At the HSE06 + transition-state theory with a kT/h prefactor level, a Si dangling bond (backed by three Si, a centre of the Pb family) near the interface of SiO2 on Si0.75Ge0.25(110) coherently strained to Si (0.9 Å into the Si0.75Ge0.25 from interface 1, total charge 0, reaction: Si• + H2O → Si-OH + H) (remark: one path at one site in one model; the bonds that change differ from those named; the released atom ends up bonded, not free; not checked against measurements) shows a decadic logarithm of the ZPVE-corrected rate constant of the reverse reaction in s⁻¹ at 125 °C of 4.9 and a decadic logarithm of the ZPVE-corrected rate constant of the reverse reaction in s⁻¹ at 400 °C of 8.4. According to HSE06 + transition-state theory with a kT/h prefactor, host Ga-O bond close to the interface of an amorphous Al2O3 film on amorphous InGaZn4O7 (0.3 Å into the amorphous InGaZn4O7 from interface 1, total charge 0, reaction: Ga-O + H2 → Ga-H + H-O) (remark: one path at one site in one model; an end point may not be fully relaxed; the products have a lower arrangement; not checked against measurements) has a decadic logarithm of the ZPVE-corrected rate constant of the reverse reaction in s⁻¹ at 125 °C of 10.2 and a decadic logarithm of the ZPVE-corrected rate constant of the reverse reaction in s⁻¹ at 400 °C of 11.5. According to r²SCAN+rVV10 + transition-state theory with a kT/h prefactor, a Si dangling bond (backed by three C) near the interface of SiO2 on the polar faces of 4H-SiC (0.8 Å into the 4H-SiC from interface 1, the Si face, (0001), of 4H-SiC against SiO2, total charge 0, reaction: Si-Cl + H2O → Si-OH + HCl) (remark: one path at one site in one model; an end point may not be fully relaxed; the path dips below its end; not checked against measurements) has a decadic logarithm of the ZPVE-corrected rate constant of the reverse reaction in s⁻¹ at 125 °C of -10.8 and a decadic logarithm of the ZPVE-corrected rate constant of the reverse reaction in s⁻¹ at 400 °C of -0.9. At the r²SCAN + transition-state theory with a kT/h prefactor level, host Si-O bond close to the interface of an amorphous SiO2 film on amorphous InGaZnO4 (0.1 Å into the amorphous InGaZnO4 from interface 2, total charge 0, reaction: Si-O + H2O → Si-OH + H-O) (remark: one path at one site in one model; the products have a lower arrangement; not checked against measurements) shows a decadic logarithm of the ZPVE-corrected rate constant of the reverse reaction in s⁻¹ at 125 °C of 1.0 and a decadic logarithm of the ZPVE-corrected rate constant of the reverse reaction in s⁻¹ at 400 °C of 6.1. At the r²SCAN + transition-state theory with a kT/h prefactor level, near-interface oxygen vacancy in a-Al2O3/a-In3GaZn2O8 (1.4 Å into the amorphous Al2O3 from interface 2, total charge 0, reaction: the O vacancy + H2 → 2 H on its cations) (remark: one path at one site in one model; not checked against measurements) shows a decadic logarithm of the ZPVE-corrected rate constant of the reverse reaction in s⁻¹ at 125 °C of -15.1 and a decadic logarithm of the ZPVE-corrected rate constant of the reverse reaction in s⁻¹ at 400 °C of -3.4. At the HSE06 + transition-state theory with a kT/h prefactor level, missing O atom near the interface of an Al2SiO5 film on GaN(0001) (5.0 Å into the amorphous Al2SiO5 from interface 1, the Ga face, (0001), of GaN against Al2SiO5, total charge +1, reaction: H in the O vacancy → the vacancy + H on a nearby anion) (remark: one path at one site in one model; the products have a lower arrangement; not checked against measurements) shows a decadic logarithm of the ZPVE-corrected rate constant of the reverse reaction in s⁻¹ at 125 °C of 7.5 and a decadic logarithm of the ZPVE-corrected rate constant of the reverse reaction in s⁻¹ at 400 °C of 10.0. According to HISS + transition-state theory with a kT/h prefactor, a dangling bond of Ge3≡Ge• type near the Ge(001)/Al2O3 interface (0.7 Å into the Ge from interface 1, the upper (001) face of Ge against Al2O3, total charge 0, reaction: Ge• + H2O → Ge-OH + H) (remark: one path at one site in one model; the released atom ends up bonded, not free; not checked against measurements) has a decadic logarithm of the ZPVE-corrected rate constant of the reverse reaction in s⁻¹ at 125 °C of 4.3 and a decadic logarithm of the ZPVE-corrected rate constant of the reverse reaction in s⁻¹ at 400 °C of 8.0. At the HISS + transition-state theory with a kT/h prefactor level, a Si dangling bond (backed by three Si) near the interface of HfSiO4 on Si(001) (0.6 Å into the Si from interface 1, the upper (001) face of Si against HfSiO4, total charge 0, reaction: Si• + H2O → Si-OH + H) (remark: one path at one site in one model; the released atom ends up bonded, not free; an end point may not be fully relaxed; more than one step, with one saddle converged; the path dips below its end; the products have a lower arrangement; not checked against measurements) shows a decadic logarithm of the ZPVE-corrected rate constant of the reverse reaction in s⁻¹ at 125 °C of 4.8 and a decadic logarithm of the ZPVE-corrected rate constant of the reverse reaction in s⁻¹ at 400 °C of 8.4. According to HISS + transition-state theory with a kT/h prefactor, an S monovacancy near the interface of h-BN-capped monolayer MoS2 (1.5 Å into the monolayer MoS2 from interface 1, total charge 0, reaction: the S vacancy + H2 → 2 H on its cations) (remark: one path at one site in one model; may include a change elsewhere in the stack; a lower spin state wasn't relaxed; not checked against measurements) has a decadic logarithm of the ZPVE-corrected rate constant of the reverse reaction in s⁻¹ at 125 °C of 1.4 and a decadic logarithm of the ZPVE-corrected rate constant of the reverse reaction in s⁻¹ at 400 °C of 6.3. At the RPBE + transition-state theory with a kT/h prefactor level, an As dangling bond (backed by one As, one Ga and one In) near the interface of Al2O3 on As-terminated In0.5Ga0.5As(001) (1.4 Å into the In0.5Ga0.5As from interface 2, the lower As-terminated (001) face of In0.5Ga0.5As against Al2O3, total charge 0, reaction: As• + NH3 → As-NH2 + H) (remark: one path at one site in one model; the bonds that change differ from those named; the released atom ends up bonded, not free; the products have a lower arrangement; not checked against measurements) shows a decadic logarithm of the ZPVE-corrected rate constant of the reverse reaction in s⁻¹ at 125 °C of 7.3 and a decadic logarithm of the ZPVE-corrected rate constant of the reverse reaction in s⁻¹ at 400 °C of 9.8. At the HSE06 + transition-state theory with a kT/h prefactor level, an O vacancy near the interface of amorphous HfO2 on amorphous SiO2 (5.4 Å into the amorphous SiO2 from interface 1, total charge 0, reaction: Si-Si + H2 → Si-H + H-Si) (remark: one path at one site in one model; the products have a lower arrangement; not checked against measurements) shows a decadic logarithm of the ZPVE-corrected rate constant of the reverse reaction in s⁻¹ at 125 °C of -8.5 and a decadic logarithm of the ZPVE-corrected rate constant of the reverse reaction in s⁻¹ at 400 °C of 0.5. At the r²SCAN+rVV10 + transition-state theory with a kT/h prefactor level, near-interface Si dangling bond (back bonds: 2 Si, 1 O) in SiO2 on Si(001) (1.2 Å into the Si from interface 1, total charge 0, reaction: Si-H + H2O → Si-OH + H2) (remark: one path at one site in one model; the products have a lower arrangement; not checked against measurements) shows a decadic logarithm of the ZPVE-corrected rate constant of the reverse reaction in s⁻¹ at 125 °C of -0.4 and a decadic logarithm of the ZPVE-corrected rate constant of the reverse reaction in s⁻¹ at 400 °C of 5.3. According to RPBE + transition-state theory with a kT/h prefactor, a Si dangling bond (backed by three Si) near the interface of HfO2 on Si(001) (0.7 Å into the Si from interface 2, the lower (001) face of Si against HfO2, total charge 0, reaction: Si-H → bare Si + H in a nearby bond) (remark: one path at one site in one model; the products have a lower arrangement; the same calculation in HSE06 missed its lab check) has a decadic logarithm of the ZPVE-corrected rate constant of the reverse reaction in s⁻¹ at 125 °C of 8.3 and a decadic logarithm of the ZPVE-corrected rate constant of the reverse reaction in s⁻¹ at 400 °C of 10.4. At the RPBE + transition-state theory with a kT/h prefactor level, near-interface oxygen vacancy in a-Al2O3/a-InGaZnO4 (0.4 Å into the amorphous Al2O3 from interface 2, total charge 0, reaction: the O vacancy + H2 → 2 H on its cations) (remark: one path at one site in one model; the H2 is bound to the site; not checked against measurements) shows a decadic logarithm of the ZPVE-corrected rate constant of the reverse reaction in s⁻¹ at 125 °C of -0.5 and a decadic logarithm of the ZPVE-corrected rate constant of the reverse reaction in s⁻¹ at 400 °C of 5.2. At the r²SCAN + transition-state theory with a kT/h prefactor level, a Si dangling bond with two Ge back bonds and one O back bond near the interface between a HfO2/SiO2 stack and Si0.75Ge0.25(001) strained to the Si lattice constant (0.4 Å into the Si0.75Ge0.25 from interface 4, the lower (001) face of Si0.75Ge0.25 against SiO2, total charge 0, reaction: Si-H + H2O → Si-OH + H2) (remark: one path at one site in one model; the products have a lower arrangement; not checked against measurements) shows a decadic logarithm of the ZPVE-corrected rate constant of the reverse reaction in s⁻¹ at 125 °C of -5.0 and a decadic logarithm of the ZPVE-corrected rate constant of the reverse reaction in s⁻¹ at 400 °C of 2.6. At the HSE06 + transition-state theory with a kT/h prefactor level, an unsaturated Ge bond with Ge_2Si back-bonds near the SiO2/Si0.25Ge0.75(001) interface, Si0.25Ge0.75 being strain-free (0.5 Å into the Si0.25Ge0.75 from interface 2, total charge +1, reaction: Ge-H + H in a bond of the channel → bare Ge + H2) (remark: one path at one site in one model; this method missed its lab check) shows a decadic logarithm of the ZPVE-corrected rate constant of the reverse reaction in s⁻¹ at 125 °C of 3.2 and a decadic logarithm of the ZPVE-corrected rate constant of the reverse reaction in s⁻¹ at 400 °C of 7.4. According to LC-ωPBE + transition-state theory with a kT/h prefactor, an Ga3≡N• dangling bond near the SiO2/polar GaN interfaces (1.0 Å into the GaN from interface 2, the N face, (000-1), of GaN against SiO2, total charge 0, reaction: N• + H2 → N-H + H) (remark: one path at one site in one model; the products have a lower arrangement; not checked against measurements) has a decadic logarithm of the ZPVE-corrected rate constant of the reverse reaction in s⁻¹ at 125 °C of -1.8 and a decadic logarithm of the ZPVE-corrected rate constant of the reverse reaction in s⁻¹ at 400 °C of 4.4. At the HISS + transition-state theory with a kT/h prefactor level, an O vacancy near the interface of Al2O3 on GaN(0001) (0.8 Å into the amorphous Al2O3 from interface 1, the Ga face, (0001), of GaN against Al2O3, total charge +1, reaction: H in the O vacancy → the vacancy + H on a nearby anion) (remark: one path at one site in one model; the products have a lower arrangement; not checked against measurements) shows a decadic logarithm of the ZPVE-corrected rate constant of the reverse reaction in s⁻¹ at 125 °C of 4.8 and a decadic logarithm of the ZPVE-corrected rate constant of the reverse reaction in s⁻¹ at 400 °C of 8.4. At the HISS + transition-state theory with a kT/h prefactor level, near-interface oxygen vacancy in a-Al2O3/a-InGa3Zn2O8 (1.2 Å into the amorphous Al2O3 from interface 1, total charge 0, reaction: the O vacancy + H2 → 2 H on its cations) (remark: one path at one site in one model; the products have a lower arrangement; not checked against measurements) shows a decadic logarithm of the ZPVE-corrected rate constant of the reverse reaction in s⁻¹ at 125 °C of 0.2 and a decadic logarithm of the ZPVE-corrected rate constant of the reverse reaction in s⁻¹ at 400 °C of 5.6. At the HSE06 + transition-state theory with a kT/h prefactor level, near-interface oxygen vacancy in a-HfO2/a-InGa3Zn2O8 (2.6 Å into the amorphous InGa3Zn2O8 from interface 2, total charge +2, reaction: H in the O vacancy + H on a nearby anion → the vacancy + H2) (remark: one path at one site in one model; not checked against measurements) shows a decadic logarithm of the ZPVE-corrected rate constant of the reverse reaction in s⁻¹ at 125 °C of 10.6 and a decadic logarithm of the ZPVE-corrected rate constant of the reverse reaction in s⁻¹ at 400 °C of 11.8. At the r²SCAN + transition-state theory with a kT/h prefactor level, regular network O atom close to the interface of amorphous HfO2 on amorphous InGaZnO4 (0.7 Å into the amorphous HfO2 from interface 2, total charge +1, reaction: O-H → H on another O, sought towards the channel's middle) (remark: one path at one site in one model; not checked against measurements) shows a decadic logarithm of the ZPVE-corrected rate constant of the reverse reaction in s⁻¹ at 125 °C of 6.8 and a decadic logarithm of the ZPVE-corrected rate constant of the reverse reaction in s⁻¹ at 400 °C of 9.5. At the r²SCAN + transition-state theory with a kT/h prefactor level, a Si dangling bond (backed by three Si, a centre of the Pb family) near the interface of Si4O5N2 on Si(001) (0.9 Å into the Si from interface 1, total charge 0, reaction: Si-H + HF → Si-F + H2) (remark: one path at one site in one model; not checked against measurements) shows a decadic logarithm of the ZPVE-corrected rate constant of the reverse reaction in s⁻¹ at 125 °C of -11.4 and a decadic logarithm of the ZPVE-corrected rate constant of the reverse reaction in s⁻¹ at 400 °C of -1.3. At the r²SCAN+rVV10 + transition-state theory with a kT/h prefactor level, an N dangling bond bonded to two Si, close to the interface of Si3N4 on polar Al0.25Ga0.75N faces (2.4 Å into the amorphous Si3N4 from interface 2, the N face, (000-1), of Al0.25Ga0.75N against Si3N4, total charge 0, reaction: N• + H2 → N-H + H) (remark: one path at one site in one model; an end point may not be fully relaxed; the end differs between HSE06 and r2SCAN; not checked against measurements) shows a decadic logarithm of the ZPVE-corrected rate constant of the reverse reaction in s⁻¹ at 125 °C of 4.1 and a decadic logarithm of the ZPVE-corrected rate constant of the reverse reaction in s⁻¹ at 400 °C of 8.0. At the r²SCAN + transition-state theory with a kT/h prefactor level, a regular Si-Si bond near the interface of SiO2 on Si0.5Ge0.5(001) strained to Si (1.6 Å into the Si0.5Ge0.5 from interface 1, total charge 0, reaction: Si-Si + HF → Si-F + H-Si) (remark: one path at one site in one model; the products have a lower arrangement; not checked against measurements) shows a decadic logarithm of the ZPVE-corrected rate constant of the reverse reaction in s⁻¹ at 125 °C of -7.1 and a decadic logarithm of the ZPVE-corrected rate constant of the reverse reaction in s⁻¹ at 400 °C of 1.3. At the HSE06 + transition-state theory with a kT/h prefactor level, an N dangling bond bonded to two Si, close to the interface of Si3N4 on polar GaN faces (2.4 Å into the amorphous Si3N4 from interface 2, the N face, (000-1), of GaN against Si3N4, total charge 0, reaction: N-H + H′2 → N-H′ + HH′) (remark: one path at one site in one model; an end point may not be fully relaxed; more than one step, with one saddle converged; not checked against measurements) shows a decadic logarithm of the ZPVE-corrected rate constant of the reverse reaction in s⁻¹ at 125 °C of -0.7 and a decadic logarithm of the ZPVE-corrected rate constant of the reverse reaction in s⁻¹ at 400 °C of 5.1. According to r²SCAN + transition-state theory with a kT/h prefactor, a Si dangling bond (backed by three Si, a centre of the Pb family) near the interface of Si2N2O/Si(001) interface (0.8 Å into the Si from interface 1, total charge +1, reaction: Si-H → bare Si + H in a nearby bond) (remark: one path at one site in one model; the same calculation in HSE06 missed its lab check) has a decadic logarithm of the ZPVE-corrected rate constant of the reverse reaction in s⁻¹ at 125 °C of 2.7 and a decadic logarithm of the ZPVE-corrected rate constant of the reverse reaction in s⁻¹ at 400 °C of 7.1. According to HISS + transition-state theory with a kT/h prefactor, a dangling bond on a Ga atom back-bonded to two As and one O, near the interface between Al2O3 and GaAs(001) terminated by Ga (0.5 Å into the GaAs from interface 2, the lower cation-terminated (001) face of GaAs against Al2O3, total charge 0, reaction: Ga• + HF → Ga-F + H) (remark: one path at one site in one model; the released atom ends up bonded, not free; not checked against measurements) has a decadic logarithm of the ZPVE-corrected rate constant of the reverse reaction in s⁻¹ at 125 °C of -4.5 and a decadic logarithm of the ZPVE-corrected rate constant of the reverse reaction in s⁻¹ at 400 °C of 2.9. According to HISS + transition-state theory with a kT/h prefactor, a regular In-O bond near the interface of amorphous Al2O3 on cubic bixbyite (Ia3̄) In2O3(001) (0.6 Å into the bixbyite In2O3 from interface 2, total charge 0, reaction: In-O + H2O → In-OH + H-O) (remark: one path at one site in one model; not checked against measurements) has a decadic logarithm of the ZPVE-corrected rate constant of the reverse reaction in s⁻¹ at 125 °C of 10.7 and a decadic logarithm of the ZPVE-corrected rate constant of the reverse reaction in s⁻¹ at 400 °C of 11.8. At the HISS + transition-state theory with a kT/h prefactor level, host In-O bond close to the interface of an amorphous HfO2 film on amorphous In2O3 (1.1 Å into the amorphous In2O3 from interface 2, total charge 0, reaction: In-O + H2 → In-H + H-O) (remark: one path at one site in one model; an end point may not be fully relaxed; not checked against measurements) shows a decadic logarithm of the ZPVE-corrected rate constant of the reverse reaction in s⁻¹ at 125 °C of 5.4 and a decadic logarithm of the ZPVE-corrected rate constant of the reverse reaction in s⁻¹ at 400 °C of 8.7. At the HSE06 + transition-state theory with a kT/h prefactor level, an O vacancy near the a-Al2O3/ZnO(11-20) interface (5.5 Å into the ZnO from interface 1, total charge +1, reaction: H in the O vacancy → the vacancy + H on a nearby anion) (remark: one path at one site in one model; the products have a lower arrangement; not checked against measurements) shows a decadic logarithm of the ZPVE-corrected rate constant of the reverse reaction in s⁻¹ at 125 °C of 1.1 and a decadic logarithm of the ZPVE-corrected rate constant of the reverse reaction in s⁻¹ at 400 °C of 6.2. At the r²SCAN+rVV10 + transition-state theory with a kT/h prefactor level, V_O near the interface of amorphous HfO2 deposited on monolayer WS2 (1.1 Å into the amorphous HfO2 from interface 1, total charge +2, reaction: H in the O vacancy + H on a nearby anion → the vacancy + H2) (remark: one path at one site in one model; may include a change elsewhere in the stack; not checked against measurements) shows a decadic logarithm of the ZPVE-corrected rate constant of the reverse reaction in s⁻¹ at 125 °C of -0.5 and a decadic logarithm of the ZPVE-corrected rate constant of the reverse reaction in s⁻¹ at 400 °C of 5.2. According to HSE06+D3(BJ) + transition-state theory with a kT/h prefactor, a regular Al-Sn bond near the interface of amorphous Al2O3 on SnO(001) (0.7 Å into the SnO from interface 1, total charge 0, reaction: Al-Sn + H2O → Al-OH + H-Sn) (remark: one path at one site in one model; an end point may not be fully relaxed; not checked against measurements) has a decadic logarithm of the ZPVE-corrected rate constant of the reverse reaction in s⁻¹ at 125 °C of -4.2 and a decadic logarithm of the ZPVE-corrected rate constant of the reverse reaction in s⁻¹ at 400 °C of 3.0.